Simulation summary

Q: What does r²SCAN+rVV10 give for SrTe2 [C2/c]?
A: The heat of formation is -1.29 eV atom⁻¹.

Task: estimate the r²SCAN+rVV10 result for Sr3SiO [Imma].
Answer: energy offset between the first and second valence bands 0.00 eV

Q: What does DFT-r2SCAN give for LaRuZn2 [C2/c]?
A: The 3d-projected electron count per Zn site in the occupied bands is 10 and the E_F-referenced center of mass of the occupied Zn 3d partial DOS is -7.24 eV.

Q: What does DFT-r2SCAN give for Zr5Ge2Te2 [Cmce]?
A: The avg. Bader vol. (Zr) is 16.4 Å³, the avg. Bader vol. (Ge) is 23.0 Å³ and the avg. Bader vol. (Te) is 32.3 Å³.